Computed values

With GGA-PBEsol, we obtain for CoNiSi3W in Pmm2 a density of states within about 0.4 eV of the Fermi level of 0.604 states/eV per atom.
Calculations on platinum diantimonide in Fm-3m with r²SCAN+rVV10 yield a density of states within about 0.2 eV of the Fermi level of 0.311 states/eV per atom, a Drude plasma energy (mean over directions) of 4.890 eV and a resistivity times mean free path, ρλ (mean over directions) of 18.40 10⁻¹⁶ Ω m².